Simulation summary

the aqueous cleavage of the In-N bond of In(OH)F(H2O)-NHIn(OH)2(H2O) (a cluster model of InN) by OH⁻, 3 further explicit waters, etchant at 1 mol/L, hydrolysis / PBE0-D3(BJ)/SMD//B3LYP-D4 (remark: this method missed its lab check; the change with temperature is unreliable; the metal has fewer neighbors than in many solids, so may react far more easily than its film; the metal may hold too few waters; ωB97M-V's barriers on metals are below measured ones; forms with a further bridge, which can be much lower, were left out) / decadic logarithm of the Eyring–Polanyi rate per bond in s⁻¹ at 80 °C with etchant at 1 mol dm⁻³: 4.2
Si-N bond breaking in silicon nitride (modeled by the cluster Si(NH2)3-NH2) by H2O with assistance from F⁻ in aqueous solution, associative pathway, 3 additional explicit waters, etchant concentration 1 mol/L / ωB97M-V/C-PCM//B3LYP-D4 (remark: this method missed its lab check; the change with temperature is unreliable; ωB97M-V's Si-N barriers are far below those from measured etch rates) / decadic logarithm of the Eyring–Polanyi rate per bond in s⁻¹ at 80 °C with etchant at 1 mol dm⁻³: -4.0
aqueous cleavage of the Si-O bond of Si(CH3)3-OSi(OH)3 (a cluster model of a silylated oxide or low-k film) by water (helped by F⁻), 3 extra explicit H2O, [etchant] = 1 M, direct route, no adduct / PBE0-D3(BJ)/SMD//B3LYP-D4 (remark: this method missed its lab check; the change with temperature is unreliable) / decadic logarithm of the Eyring–Polanyi rate per bond in s⁻¹ at 80 °C with etchant at 1 mol dm⁻³: -5.9
reaction SiH2(OH)-SiF3 + F⁻ (Si-Si cleavage, aqueous, Si cluster model), associative pathway, 3 additional explicit waters, etchant concentration 1 mol/L / r2SCAN-D4/SMD//B3LYP-D4 (remark: this method missed its lab check; the change with temperature is unreliable) / decadic logarithm of the Eyring–Polanyi rate per bond in s⁻¹ at 80 °C with etchant at 1 mol dm⁻³: 7.7
aqueous Si(SiH3)3–F + H3O⁺ acid hydrolysis reaction (Si–F cleavage, cluster model of Si following a halogen etch), no further explicit waters, etchant at 1 mol/L, direct path with no adduct / ωB97M-V/C-PCM//B3LYP-D4 (remark: this method missed its lab check; the change with temperature is unreliable; with so few waters the separated reactants lie too high, so the etchant seems too reactive) / decadic logarithm of the Eyring–Polanyi rate per bond in s⁻¹ at 80 °C with etchant at 1 mol dm⁻³: -12.1 / decadic logarithm of the Eyring–Polanyi rate per bond in s⁻¹ at 160 °C with etchant at 1 mol dm⁻³: -8.5
the aqueous cleavage of the Si-O bond of Si(OH)3-OZr(OH)3 (a cluster model of a silicate of Zr) by water (helped by H3PO4), 3 further explicit waters, etchant at 1 mol/L, associative path / LC-ωPBE-D3(BJ)/SMD//B3LYP-D4 (remark: this method missed its lab check; the change with temperature is unreliable; the metal has fewer neighbors than in many solids, so may react far more easily than its film; the metal may hold too few waters; forms with a further bridge, which can be much lower, were left out) / decadic logarithm of the Eyring–Polanyi rate per bond in s⁻¹ at 80 °C with etchant at 1 mol dm⁻³: -0.2 / decadic logarithm of the Eyring–Polanyi rate per bond in s⁻¹ at 160 °C with etchant at 1 mol dm⁻³: 2.0
hydrolysis of the Si–N bond in the silicon nitride cluster model SiF3-NHSiH3 by water in aqueous solution, 3 additional explicit water molecules, pure water, associative mechanism / r2SCAN-D4/SMD//B3LYP-D4 (remark: this method missed its lab check; the change with temperature is unreliable; ωB97M-V's Si-N barriers are far below those from measured etch rates) / decadic logarithm of the Eyring–Polanyi rate per bond in s⁻¹ at 80 °C in neat water: 8.1 / decadic logarithm of the Eyring–Polanyi rate per bond in s⁻¹ at 160 °C in neat water: 7.6
aqueous cleavage of the Ge-O bond of GeH(GeH3)2-OH (a cluster model of germanium) by H2O2 (keeping its O-O bond), associative pathway, 3 additional explicit waters, etchant concentration 1 mol/L / LC-ωPBE-D3(BJ)/SMD//B3LYP-D4 (remark: this method missed its lab check; the change with temperature is unreliable) / decadic logarithm of the Eyring–Polanyi rate per bond in s⁻¹ at 80 °C with etchant at 1 mol dm⁻³: -3.5
aqueous cleavage of the Sn-O bond of Sn(OH)3-OIn(OH)2(H2O) (a cluster model of an oxide of In, Ga, Zn or Sn, such as IGZO or ITO) by HCl, reactants plus 3 explicit H2O, preformed etchant complex conc. 1 M, incoming group attaches to the metal first / r2SCAN-D4/SMD//B3LYP-D4 (remark: this method missed its lab check; the change with temperature is unreliable; the metal has fewer neighbors than in many solids, so may react far more easily than its film; the metal may hold too few waters; ωB97M-V's barriers on metals are below measured ones; forms with a further bridge, which can be much lower, were left out) / log10 of the reaction rate per bond in 1/s from the Eyring equation at 80 °C with the preassociated etchant complex at 1 M: 3.7
aqueous oxidation of the Si-Ge bond of SiH-Ge at a corner of a ten-atom cage cut from silicon and capped with H, as on a (111) face, with Si elsewhere (a cluster model of SiGe) by H2O2, explicit solvation by 3 extra waters, 1 molar etchant, oxidation in more than one elementary step / r2SCAN-D4/SMD//B3LYP-D4 (remark: this method missed its lab check; the change with temperature is unreliable; ωB97M-V's barriers for Ge and SiGe are far above those from measured etch rates) / decadic logarithm of the Eyring–Polanyi rate per bond in s⁻¹ at 80 °C with etchant at 1 mol dm⁻³: -2.1
aqueous cleavage of the Hf-O bond of Hf(OH)3-OTi(OH)3 (a cluster model of doped or mixed HfO2) by acid hydrolysis with H3O⁺, explicit solvation by 3 extra waters, 1 molar etchant, hydrolytic mechanism / r2SCAN-D4/SMD//B3LYP-D4 (remark: this method missed its lab check; the change with temperature is unreliable; the metal has fewer neighbors than in many solids, so may react far more easily than its film; the metal may hold too few waters; ωB97M-V's barriers on metals are below measured ones; forms with a further bridge, which can be much lower, were left out) / decadic logarithm of the Eyring–Polanyi rate per bond in s⁻¹ at 80 °C with etchant at 1 mol dm⁻³: 2.3 / decadic logarithm of the Eyring–Polanyi rate per bond in s⁻¹ at 160 °C with etchant at 1 mol dm⁻³: 4.1
aqueous cleavage of the Al-O bond of [Al(H2O)5-OH2]³⁺ by water, H₂O/H₂O exchange in pure water, 3 explicit waters in addition to the reactants / PBE0-D3(BJ)/SMD//B3LYP-D4 (remark: this method missed its lab check; the change with temperature is unreliable; continuum solvation is poor at so high a charge; ωB97M-V's barriers on metals are below measured ones) / decadic logarithm of the Eyring–Polanyi rate per bond in s⁻¹ at 80 °C in neat water: 4.9 / decadic logarithm of the Eyring–Polanyi rate per bond in s⁻¹ at 160 °C in neat water: 6.5
Si–O hydrolysis (cluster: Si(OH)3-OSi(OH)3, model for: SiO2, reagent and solvent: water), 3 additional explicit water molecules, pure water, associative mechanism / ωB97M-V/C-PCM//B3LYP-D4 (remark: this method missed its lab check; the change with temperature is unreliable) / decadic logarithm of the Eyring–Polanyi rate per bond in s⁻¹ at 80 °C in neat water: -1.3 / decadic logarithm of the Eyring–Polanyi rate per bond in s⁻¹ at 160 °C in neat water: -0.6
Si–Sn hydrolysis (cluster: SiH3-SnH3, model for: SiGeSn, reagent and solvent: water), extra explicit H2O: 3, medium: pure water, mechanism: direct with no adduct / ωB97M-V/C-PCM//B3LYP-D4 (remark: this method missed its lab check; the change with temperature is unreliable) / decadic logarithm of the Eyring–Polanyi rate per bond in s⁻¹ at 80 °C in neat water: 0.3 / decadic logarithm of the Eyring–Polanyi rate per bond in s⁻¹ at 160 °C in neat water: 1.5
oxidative attack of peracetic acid on the Si–Ge bond of SiH(GeH3)(OH)–GeH3 (a cluster mimicking SiGe) in aqueous medium, explicit solvation by 3 extra waters, 1 molar etchant, oxidation in more than one elementary step / ωB97M-V/C-PCM//B3LYP-D4 (remark: this method missed its lab check; the change with temperature is unreliable; ωB97M-V's barriers for Ge and SiGe are far above those from measured etch rates) / decadic logarithm of the Eyring–Polanyi rate per bond in s⁻¹ at 80 °C with etchant at 1 mol dm⁻³: -1.2
aqueous oxidation of the Ge-Ge bond of GeH2(GeH3)-GeH3 (a cluster model of germanium) by H2O2 with NH3, one-step oxidation by 1 molar preassociated etchant with 3 added explicit waters / r2SCAN-D4/SMD//B3LYP-D4 (remark: this method missed its lab check; the change with temperature is unreliable; ωB97M-V's barriers for Ge and SiGe are far above those from measured etch rates) / log10 of the reaction rate per bond in 1/s from the Eyring equation at 80 °C with the preassociated etchant complex at 1 M: -3.9
aqueous cleavage of the Si-C bond of Si(OH)3-CH2NH2 (a cluster model of a low-k film, as made or after a plasma) by acid hydrolysis with H3O⁺, associative pathway, 3 additional explicit waters, etchant concentration 1 mol/L / r2SCAN-D4/SMD//B3LYP-D4 (remark: this method missed its lab check; the change with temperature is unreliable) / decadic logarithm of the Eyring–Polanyi rate per bond in s⁻¹ at 80 °C with etchant at 1 mol dm⁻³: -9.8 / decadic logarithm of the Eyring–Polanyi rate per bond in s⁻¹ at 160 °C with etchant at 1 mol dm⁻³: -5.7
Si(OSiH3)(GeH3)2-GeH3 + HF2⁻(aq) (Si–Ge cleavage, cluster model of SiGe under native oxide), associative pathway, 3 additional explicit waters, etchant concentration 1 mol/L / r2SCAN-D4/SMD//B3LYP-D4 (remark: this method missed its lab check; the change with temperature is unreliable; rough, as its top isn't a saddle; ωB97M-V's barriers for Ge and SiGe are far above those from measured etch rates) / decadic logarithm of the Eyring–Polanyi rate per bond in s⁻¹ at 80 °C with etchant at 1 mol dm⁻³: 2.1
the aqueous cleavage of the Hf-O bond of Hf(OH)3-OAl(OH)2(H2O) (a cluster model of doped or mixed HfO2) by H2O2 (keeping its O-O bond), 3 further explicit waters, etchant at 1 mol/L, a path on which the metal first binds the new group / LC-ωPBE-D3(BJ)/SMD//B3LYP-D4 (remark: this method missed its lab check; the change with temperature is unreliable; the metal has fewer neighbors than in many solids, so may react far more easily than its film; the metal may hold too few waters; ωB97M-V's barriers on metals are below measured ones; forms with a further bridge, which can be much lower, were left out) / decadic logarithm of the Eyring–Polanyi rate per bond in s⁻¹ at 80 °C with etchant at 1 mol dm⁻³: 5.3
Si–O bond-breaking reaction of Si(SiH3)3-OH (a cluster representing silicon) with H3PO4 in water, 3 extra explicit H2O, [etchant] = 1 M, direct route, no adduct / LC-ωPBE-D3(BJ)/SMD//B3LYP-D4 (remark: this method missed its lab check; the change with temperature is unreliable) / decadic logarithm of the Eyring–Polanyi rate per bond in s⁻¹ at 80 °C with etchant at 1 mol dm⁻³: 3.3 / decadic logarithm of the Eyring–Polanyi rate per bond in s⁻¹ at 160 °C with etchant at 1 mol dm⁻³: 3.3
Ga–As hydrolysis (cluster: Ga(OH)2(H2O)-AsH2, model for: GaAs, reagent and solvent: water), pure-water hydrolysis, 3 explicit water molecules added / PBE0-D3(BJ)/SMD//B3LYP-D4 (remark: this method missed its lab check; the change with temperature is unreliable; rough, as its top isn't a saddle; the metal has fewer neighbors than in many solids, so may react far more easily than its film; the metal may hold too few waters; ωB97M-V's barriers on metals are below measured ones) / decadic logarithm of the Eyring–Polanyi rate per bond in s⁻¹ at 80 °C in neat water: -2.0 / decadic logarithm of the Eyring–Polanyi rate per bond in s⁻¹ at 160 °C in neat water: -0.6
aqueous reaction Si(NH2)F2-N(SiH3)2 + F⁻ (Si–N cleavage, SiN_x cluster model), associative pathway, 3 additional explicit waters, etchant concentration 1 mol/L / r2SCAN-D4/SMD//B3LYP-D4 (remark: this method missed its lab check; the change with temperature is unreliable; probably overstates the barrier, as another protonated group would leave first; ωB97M-V's Si-N barriers are far below those from measured etch rates) / decadic logarithm of the Eyring–Polanyi rate per bond in s⁻¹ at 80 °C with etchant at 1 mol dm⁻³: 3.5
aq. H2O2 oxidation of GeH2(OH)-SGeH3 (Ge-S bond, GeS2 cluster model), explicit solvation by 3 extra waters, 1 molar etchant, oxidation in more than one elementary step / r2SCAN-D4/SMD//B3LYP-D4 (remark: this method missed its lab check; the change with temperature is unreliable; leaves out a competing branch in which the oxidant splits; B3LYP-D4 and ωB97M-V disagree, so the saddle may be misplaced) / decadic logarithm of the Eyring–Polanyi rate per bond in s⁻¹ at 80 °C with etchant at 1 mol dm⁻³: -2.0
aq. H2O2 oxidation of Ge(SiH3)(OH)2-SiH3 (Ge-Si bond, SiGe cluster model), 1 further explicit water, etchant at 1 mol/L, multistep oxidation / LC-ωPBE-D3(BJ)/SMD//B3LYP-D4 (remark: this method missed its lab check; the change with temperature is unreliable; ωB97M-V's barriers for Ge and SiGe are far above those from measured etch rates) / decadic logarithm of the Eyring–Polanyi rate per bond in s⁻¹ at 80 °C with etchant at 1 mol dm⁻³: -6.4
the aqueous cleavage of the Ge-Si bond of Ge(SiH3)F2-SiH3 (a cluster model of SiGe) by OH⁻, 3 further explicit waters, etchant at 1 mol/L, associative path / PBE0-D3(BJ)/SMD//B3LYP-D4 (remark: this method missed its lab check; the change with temperature is unreliable; ωB97M-V's barriers for Ge and SiGe are far above those from measured etch rates) / decadic logarithm of the Eyring–Polanyi rate per bond in s⁻¹ at 80 °C with etchant at 1 mol dm⁻³: -3.1
Si–O bond-breaking reaction of Si(SiH3)3-OH (a cluster representing silicon) with HF in water, associative pathway, 3 additional explicit waters, etchant concentration 1 mol/L / r2SCAN-D4/SMD//B3LYP-D4 (remark: this method missed its lab check; the change with temperature is unreliable) / decadic logarithm of the Eyring–Polanyi rate per bond in s⁻¹ at 80 °C with etchant at 1 mol dm⁻³: 2.1
aqueous cleavage of the Si-O bond of Si(OH)2-O in the ring Si(OH)2O(SiH2O)2 (a cluster model of strained SiO2) by HF with H3O⁺, associative mechanism, 3 additional explicit waters, preformed etchant complex at 1 mol/L / PBE0-D3(BJ)/SMD//B3LYP-D4 (remark: this method missed its lab check; the change with temperature is unreliable) / log10 of the reaction rate per bond in 1/s from the Eyring equation at 80 °C with the preassociated etchant complex at 1 M: 1.5
reaction Si(OH)3-SiH3 + F⁻ (Si-Si cleavage, aqueous, Si cluster model), 1 further explicit water, etchant at 1 mol/L, associative path / LC-ωPBE-D3(BJ)/SMD//B3LYP-D4 (remark: this method missed its lab check; the change with temperature is unreliable; with so few waters the separated reactants lie too high, so the etchant seems too reactive) / decadic logarithm of the Eyring–Polanyi rate per bond in s⁻¹ at 80 °C with etchant at 1 mol dm⁻³: 8.4
aqueous reaction Si(OH)3-N(SiH3)2 + F⁻ (Si–N cleavage, SiN_x cluster model), associative pathway, 3 additional explicit waters, etchant concentration 1 mol/L / DLPNO-CCSD(T)/CBS//B3LYP-D4 plus ωB97M-V/SMD solvation (remark: this method missed its lab check; the change with temperature is unreliable; ωB97M-V's Si-N barriers are far below those from measured etch rates) / decadic logarithm of the Eyring–Polanyi rate per bond in s⁻¹ at 80 °C with etchant at 1 mol dm⁻³: -1.9
Si–O bond cleavage in Si(OH)F2-OSiH3 (a cluster model of SiO2) by H2PO4⁻ in aqueous solution, associative pathway, 3 additional explicit waters, etchant concentration 1 mol/L / LC-ωPBE-D3(BJ)/SMD//B3LYP-D4 (remark: this method missed its lab check; the change with temperature is unreliable) / decadic logarithm of the Eyring–Polanyi rate per bond in s⁻¹ at 80 °C with etchant at 1 mol dm⁻³: 6.8 / decadic logarithm of the Eyring–Polanyi rate per bond in s⁻¹ at 160 °C with etchant at 1 mol dm⁻³: 6.2
Si–C cleavage reaction SiF3–CH3 + H2O in aqueous solution (ethylenediamine-assisted, cluster model of low-k OSG), associative pathway, 3 additional explicit waters, etchant concentration 1 mol/L / r2SCAN-D4/SMD//B3LYP-D4 (remark: this method missed its lab check; the change with temperature is unreliable) / decadic logarithm of the Eyring–Polanyi rate per bond in s⁻¹ at 80 °C with etchant at 1 mol dm⁻³: -5.8
the aqueous cleavage of the In-O bond of [In(OH)3-OSi(OH)3]⁻ (a cluster model of a silicate of In) by HF with H3O⁺, 3 further explicit waters, etchant at 1 mol/L, its parts already together, a path on which the metal first binds the new group / r2SCAN-D4/SMD//B3LYP-D4 (remark: this method missed its lab check; the change with temperature is unreliable; the metal has fewer neighbors than in many solids, so may react far more easily than its film; the metal may hold too few waters; ωB97M-V's barriers on metals are below measured ones; forms with a further bridge, which can be much lower, were left out) / log10 of the reaction rate per bond in 1/s from the Eyring equation at 80 °C with the preassociated etchant complex at 1 M: 7.7